| crystal | symmetry | case | method | remark | result | lab value |
|---|---|---|---|---|---|---|
| rhombohedral Hf2CN | R-3m | biaxially strained by -1% in the (0001) plane | PBEsol | - | density of states within about 0.2 eV of the Fermi level 0.222 states/eV per atom; mean Fermi velocity 9.097 10⁵ m/s; energy relative to the unstrained cell 4.337 meV/atom; mean in-plane stress, positive in tension -5.927 GPa | - |
| trigonal FeNi3Si2 | P-3m1 | under 3 GPa pressure | WC | - | density of states within about 0.2 eV of the Fermi level 0.571 states/eV per atom; spin polarisation near the Fermi level -11.13 %; largest spin moment on one atom 0.812 μB | - |
| tetragonal Na3In | I4/mmm | - | PBEsol | - | density of states within about 0.2 eV of the Fermi level 0.546 states/eV per atom; mean Fermi velocity 5.797 10⁵ m/s | - |
| nickel (Ni) | - | - | WC | - | density of states within about 0.2 eV of the Fermi level 1.698 states/eV per atom; mean Fermi velocity 2.816 10⁵ m/s; spin polarisation near the Fermi level -79.29 %; largest spin moment on one atom 0.687 μB | ordered moment 0.6 μB (fcc, for Ni, 0 K, neutron diffraction) |
| trigonal Co3PdMn2 | P3m1 | - | RPBE | - | density of states within about 0.2 eV of the Fermi level 1.199 states/eV per atom; spin polarisation near the Fermi level -35.64 %; largest spin moment on one atom 1.794 μB | - |
| orthorhombic IrCuAl | Fmmm | - | PBE | - | density of states within about 0.2 eV of the Fermi level 0.491 states/eV per atom | - |
| Zr2InC MAX phase | - | -3% axial strain in the [0001] direction | r2SCAN | - | density of states within about 0.2 eV of the Fermi level 0.280 states/eV per atom | - |
| cubic ScPd3 | Pm-3m | keeping the LaPd3 lattice | PBEsol+SOC | - | density of states within about 0.2 eV of the Fermi level 0.645 states/eV per atom; mean Fermi velocity 3.639 10⁵ m/s | - |
| monoclinic niobium ditelluride | - | biaxially strained by +0.8% in the (001) plane | optB86b-vdW | - | density of states within about 0.2 eV of the Fermi level 0.427 states/eV per atom | - |
| trigonal ZrTiBr3Cl3 | P31m | biaxially strained by +1% in the (0001) plane | r2SCAN+rVV10 | - | density of states within about 0.2 eV of the Fermi level 0.385 states/eV per atom; spin polarisation near the Fermi level 79.37 %; largest spin moment on one atom 0.478 μB | - |
| monoclinic MnFe3Co4 | Cm | - | PBEsol | doubtful | density of states within about 0.2 eV of the Fermi level 1.046 states/eV per atom | - |
| orthorhombic ZrNbMn | Imma | -0.8% axial strain in the [001] direction | PBE | - | density of states within about 0.2 eV of the Fermi level 0.885 states/eV per atom; spin polarisation near the Fermi level 10.05 %; largest spin moment on one atom 0.501 μB; energy relative to the unstrained cell 0.411 meV/atom; uniaxial stress, positive in tension -0.848 GPa | - |
| AuCu3-type ScIn3 | - | - | PBE | - | density of states within about 0.2 eV of the Fermi level 0.524 states/eV per atom; mean Fermi velocity 5.726 10⁵ m/s; Drude plasma energy (mean over directions) 6.079 eV; resistivity times mean free path, ρλ (mean over directions) 10.75 10⁻¹⁶ Ω m² | - |
| Ta4ZrN5 | P-6m2 | on the lattice of Ta4NbN5 | PBEsol | - | density of states within about 0.2 eV of the Fermi level 0.209 states/eV per atom | - |
| body-centered cubic vanadium | - | - | rSCAN | - | density of states within about 0.2 eV of the Fermi level 1.650 states/eV per atom; mean Fermi velocity 4.115 10⁵ m/s | - |
| IrPt2PdSi4 | Pm | - | PBE | - | density of states within about 0.2 eV of the Fermi level 0.251 states/eV per atom | - |